- K$_{4}$Cu$_{2}$O$_{3}$ (potassium copper oxide) [P-1], temperature: 300: r²SCAN+U lattice thermal conductivity along the most conductive direction at 300 K (BTE, r2SCAN+U) 1.28 W/mK, r2SCAN+U BTE mean phonon thermal conductivity at 300 K neglecting phonon-isotope scattering 0.93 W/mK, relative weight of four-phonon processes in the scattering of heat-conducting phonons at 300 K (r2SCAN+U Boltzmann transport) 15.2 %, r2SCAN+U BTE phonon MFP at 50% thermal conductivity accumulation at 300 K 9.9 nm, κ$_{ph}$,a (300 K, r2SCAN+U BTE) 1.24 W/mK, b-axis κ$_{L}$ at 300 K from the phonon BTE with r2SCAN+U 0.79 W/mK